Task: estimate the transition-state theory on r²SCAN+rVV10 (no better than guessing on published processes) result for the initial uptake of trimethylaluminium after the inhibitor acetic acid (100 Pa; a layer with a one-molecule gap in each cell wherever it stays) on clean Ru(0001) vs. amorphous Al$_2$O$_3$ with 7.2 OH/nm² (at 10 Pa precursor) (remark: this method missed its lab check on sticking probabilities; first steps on ideal surfaces, not a film's selectivity; one patch of a glass that a learned potential made; the limits are for a further step that takes 1 s or no time; the slab has a lower form; this approach missed its lab check on selectivity; uptake on Al2O3 is rough; uptake on Ru(0001) is rough).
Answer: lower bound on the orders of magnitude by which uptake is faster on Ru(0001) than on Al$_2$O$_3$ at 150 °C -0.1 and upper bound on log10 of the uptake-rate ratio, Ru(0001) to Al$_2$O$_3$, at 150 °C 2.3